DFT results

HSE06 run on hexagonal BN, V_{B}–V_{N} center (remark: the host may rearrange around v_B–v_N(+1); v_B can rearrange into a lower defect) finished: Eb for V_{B}^× + V_{N}^• → (V_{B}-V_{N})^• (isolated defects minus complex) = 3.58 eV
r2SCAN run on β-Si3N4 (space group P63/m), B on Si's site next to Ge on Si's site (remark: some electrons of B_Si–Ge_Si(-3) may be the host's own) finished: Eb for B_{Si}′ + Ge_{Si}′′ → (B_{Si}-Ge_{Si})′′′ (isolated defects minus complex) = -0.74 eV
r2SCAN run on baddeleyite-type HfO2, Sc_{Hf}–F_{i} center (remark: the host may rearrange around Sc_Hf–F_i(-1); Sc_Hf–F_i can rearrange into a lower defect; the host may rearrange around F_i(0); F_i can rearrange into a lower defect) finished: Eb for Sc_{Hf}′ + F_{i}^× → (Sc_{Hf}-F_{i})′ (isolated defects minus complex) = 0.21 eV
r2SCAN run on c-Si, Bi_{Si}–O_{i} center finished: Eb for Bi_{Si}^• + O_{i}^× → (Bi_{Si}-O_{i})^• (isolated defects minus complex) = -0.04 eV